First-principles data

Crystal	Space group	System	Method	Result
Ag2GeS3	Cmc21	(1 0 0) surface	r2SCAN meta-GGA	surface energy γ 0.18 J/m^2
Zr3GaO	Cmcm	(1 3 0) surface	r2SCAN meta-GGA	surface energy γ 1.57 J/m^2
ordered Hf0.25Zr0.75	P6/mmm	slab: large	RPBE	RPBE adsorption energy of H relative to that of OH 1.19 eV
Mo2NiP	C2/m	-	r2SCAN meta-GGA	ΔEf -0.42 eV/atom